Crystal & Symmetry & System & Method & Remark & Formation energy above that of the most favorable Ir site, at the Ru-rich extreme where the formation energy of a native defect falls to zero [eV] & Formation energy above that of the most favorable Ir site, at the Al-rich extreme where the formation energy of a native defect falls to zero [eV] & Formation energy relative to the most stable Ir site, at the midpoint of the chemical potential range [eV] \\
\hline
cubic RuAl (ruthenium aluminide) & Pm$\bar{3}$m & Ir$_{Ru}$ center & DFT-PBEsol & not checked against measurements & 0.00 & 0.00 & 0.00 \\